| formula | case | functional | remark | result |
|---|---|---|---|---|
| CoCp(CO)2 adsorbed on Ge(100)-(2×1), with one OH and one H on each dimer, and every OH on the same side of the row | coverage 0.78 per nm², reacted: CoC7H6O3 (with OH from the surface, on Ge) | ωB97M-V//r2SCAN+rVV10 | not checked against measurements; other products may be lower | reactive adsorption energy from the gas (negative if exothermic) -0.92 eV |
| chlorinated α-Al2O3(0001), with 5.1 terminal Cl and 5.1 bridging OH per nm² | C atom (in C9H24HfN3; bonded to 2 H, N and C; one of 3 alike) of the adsorbed product of the step O-H* + Hf(NEtMe)4 → O-Hf(NEtMe)3* + HNEtMe, coverage = 0.73/nm2 | r2SCAN ΔSCF on r2SCAN+rVV10 geometries | not checked against measurements; the product may have lower forms | carbon 1s core-electron binding energy shift (ΔCEBE) from C bonded to 2 H, N and C in gaseous tetrakis(ethylmethylamino)hafnium 1.48 eV; initial-state C 1s CLS referenced to C bonded to 2 H, N and C in Hf(NEtMe)4 vapor 2.33 eV; final-state (screening) contribution to the C 1s core-level shift relative to C bonded to 2 H, N and C in gaseous Hf(NEtMe)4 -0.85 eV |
| homogeneous gas-phase protolytic reaction between Ga(CH3)(NH2)2 and NH3 producing Ga(NH2)3 and CH4 | - | transition-state theory with Eckart tunneling on ωB97M-V//ωB97X-D3(BJ) | this method missed its lab check on rates | log10 of the per-collision reaction probability at 100 °C in the high-pressure limit -19.3; log10 of the per-collision reaction probability at 200 °C in the high-pressure limit -16.3; log10 of the per-collision reaction probability at 300 °C in the high-pressure limit -14.3; log10 of the per-collision reaction probability at 400 °C in the high-pressure limit -12.8 |
| SiO2 (amorphous, surface OH: 4.1 nm⁻²) | band of the Si-O stretch of OH bonded to Si (mixed with the bend of OH bonded to Si; the highest in wavenumber of 3 such; one mode per cell) at the reacting site after the step O-H* + HfCl4 → O-HfCl3* + HCl, cell area 1.5 nm² | DFT (PBEsol) | one small patch, and a learned potential made the glass; the product may have lower forms | mean bond distance of the stretching bonds 1.599 Å |